{"compound": "GaAs(100)-(2×2), ending in As dimers with one H each", "system": "etch step *Ga + *AsH + HF(g) + H2O(g) → *Ga-F + *AsH-H + H2O(g) (HF splitting its H-F bond over Ga and AsH, with H2O as the proton's relay), surface unit cell of 1.28 nm²", "method": "r2SCAN+rVV10", "d_Ga-F (new bond, product) [Å]": 2.04, "d_As-H (new bond, product) [Å]": 1.52}